Computed values

We ran r²SCAN on Zr3MoN4 (Pm-3m) and found that its compression modulus is 259 GPa.
We ran r2SCAN+DMFT at 600 K with a fixed double counting, paramagnetic on Ta3Mo2Os (Cmmm) and found that its DMFT gap in the paramagnetic phase is 0.0 eV, its DMFT mass renormalization is 1.05, its DMFT electronic specific heat coefficient per formula unit is 7.8 mJ/(mol K²) and its equal-time local moment from DMFT is 1.677 Bohr magnetons.
When Ca2AuSi2(011) surface (Immm) is calculated with r²SCAN, the WF is 3.1 eV.
When ScTi3N4 (Cmmm) is calculated with r²SCAN, the mass per unit volume is 5.14 g/cc, the signed distance to the hull of all other phases (positive above) is 11 meV per atom, the cohesive energy of the solid is 6.65 eV atom⁻¹ and the density of states at the Fermi level is 0.38 per eV per atom.
We ran r2SCAN+rVV10 on LiHg2GaS4 (I-42m) and found that its mass per unit volume is 5.58 g/cc, its signed distance to the hull of all other phases (positive above) is 26 meV per atom and its cohesive energy of the solid is 3.00 eV atom⁻¹.
When Mg7In5 (P4/mmm) is calculated with r²SCAN, the formation energy is -0.1 eV atom⁻¹.
We ran r²SCAN on Y3Pd4As4 (Immm) and found that its net magnetization is 0.0 μB per atom.
When beta-copper tetraborate is calculated with r2SCAN+U, the formation energy is -2.3 eV atom⁻¹.
We ran r²SCAN on NiAs-type IrSn (P63/mmc) and found that its net magnetization is 0.0 μB per atom.
When Cu2BeSnS4 (I-42m) is calculated with derived from AFQMC on cohesion (with the RPA's size correction), the correlation component E_coh^corr of the cohesive energy is 1.75 eV atom⁻¹.
When Pt3In4 (R-3m) is calculated with the RPA on formation and cohesion (on r2SCAN's orbitals) (remark: from fcc In), the RPA energy of formation ΔEf is -0.495 eV atom⁻¹.
We ran r²SCAN on Cu2V6O15 (P-1) (remark: the magnetic order is undecided) and found that its net magnetization is 0.0 μB per atom.
When the (20-21) surface of V4GaC2 (P63/mmc) is calculated with r²SCAN, the surface energy γ is 2.5 J m⁻².
We ran r2SCAN+rVV10 on NaSrAs3O9 (P-1) and found that its compression modulus is 50 GPa.
We ran DD-RSH-CAM with spin-orbit coupling on BaIn2P2 (P2_1/m) and found that its calculated Eg is 0.9 eV.
When defect chalcopyrite zinc gallium telluride is calculated with HSE06's gap, shifted by Allen-Heine-Cardona theory (r2SCAN) and a learned potential's expansion (of a structure that only it relaxed), the renormalised energy gap at 300 K based on r2SCAN phonons is 1.73 eV.
When TiMn3 (Cm) is calculated with r²SCAN, the G is 85 GPa and the Young's modulus (Y) is 184 GPa.
We ran r2SCAN+rVV10 on the (100) surface of La4BiTe3 (I4/mmm) and found that its surface energy γ is 0.6 J m⁻².
When ordered Ge0.125Si0.875 (P-43m) is calculated with r2SCAN, from the elastic constants, the longitudinal elastic wave velocity of the polycrystalline aggregate is 8.20 km s⁻¹, the shear-wave speed in the polycrystal is 4.96 km s⁻¹ and the elastic Debye temperature is 595 K.
When Ba4MgSi2N6 (Fddd) is calculated with diffusion Monte Carlo on cohesion (with LDA's fixed nodes, against r2SCAN+rVV10), the DMC correction to the cohesive energy is -0.24 eV atom⁻¹.
We ran PBEsol on Ta6AlSb(221) surface (Pm-3) and found that its WF is 4.0 eV.
We ran r²SCAN on Mg2CoH5 (I4mm) and found that its formation energy is -0.3 eV atom⁻¹. As measured, Mg2CoH5 (P4/nmm) has a formation enthalpy of -215 kJ/mol.
When Pb4SnSe5(10-17) surface (R-3m) is calculated with r2SCAN+rVV10, the surface energy γ is 0.4 J m⁻².
We ran r²SCAN on Heusler Cu2HfAl and found that its average volume per atom is 15 Å3/atom.